[HSE06 ΔSCF on r2SCAN+rVV10 geometries] OH-terminated m-ZrO₂(1̄11) (4.5 bridging OH nm⁻²), surface Zr atom (bonded to 7 O, and to F of the adsorbate; 1.5 Å below the adsorbate-free surface's top heavy atom) beside intact adsorbed HF, adsorbed at an areal density of 0.75/nm² (remark: its lab check passed, but had no case like this; at best metastable, as a reacted form is lower; less sure for a transition metal in a compound): Zr 3d5/2 core-level shift with respect to the substrate line = 0.39 eV